Simulation summary

freestanding (001)-oriented ZrO2 thin film 3 cation layers thick, cut from the ferroelectric orthorhombic Pca2_1 phase, polar axis c, bare
functional: r2SCAN on r2SCAN+rVV10 geometries
remark: not checked against measurements
energy of the crystal that it was cut from relative to the bulk monoclinic (P21/c) phase: 50.0 meV per cation